Crystal & Symmetry & Theory & Remark & Highest phonon wavenumber at q = 0 (without LO–TO splitting) [cm-1] \\
\hline
Ba$_{6}$Mg$_{5}$Ag & No. 65 & PET-OMAD-S (machine-learned potential) & without LO-TO splitting & 165 \\
Cu$_{7}$Zn$_{2}$Ga$_{2}$ & No. 44 & PBEsol & without LO-TO splitting & 252 \\
PdPtGe & No. 186 & PBEsol & without LO-TO splitting & 233 \\
Li2Ba2SbBi & P-6m2 & PBEsol & without LO-TO splitting & 331 \\
Ru$_{6}$Al$_{5}$P & No. 71 & SevenNet-l3i5 (machine-learned potential) & without LO-TO splitting & 329 \\
Ba$_{6}$CaMg & No. 139 & PBEsol & without LO-TO splitting & 141 \\
SrSn$_{2}$Te$_{3}$ & No. 164 & PET-OMat-S (machine-learned potential) & without LO-TO splitting & 133 \\
Fe$_{3}$Co$_{2}$Ni & No. 156 & r2SCAN & not the ground state; doubtful; without LO-TO splitting & 314 \\
MoZnInF$_{6}$ & No. 149 & PBEsol & without LO-TO splitting & 484 \\
Pt$_{5}$Zn$_{2}$Al & No. 55 & PET-OMat-S (machine-learned potential) & without LO-TO splitting & 323 \\
Zr$_{2}$CoGa$_{3}$ & No. 194 & MACE-MPA-0 (machine-learned potential) & without LO-TO splitting & 250 \\
Ag$_{3}$AsSe$_{4}$ & No. 31 & PET-OMat-S (machine-learned potential) & without LO-TO splitting & 240 \\